Calculated properties

r²SCAN ΔSCF on r²SCAN+rVV10 geometries run on adsorbate-free Rh (111) facet, surface Rh atom (bonded to 9 Rh, and to 2 C of the adsorbate; 0.2 Å above the adsorbate-free surface's top heavy atom; one of 3 alike) beside intact adsorbed benzene, at a coverage of 1.01/nm² (remark: its lab check passed, but had no case like this) finished: Rh 3d5/2 binding energy (referenced to the Fermi level, calibrated to one measured line) = 307.15 eV, XPS chemical shift of Rh 3d5/2 from the substrate component = -0.07 eV, initial-state component of the Rh 3d5/2 binding energy shift with respect to the substrate line = -0.32 eV, final-state component of the Rh 3d5/2 CLS (referenced to the substrate line) = 0.25 eV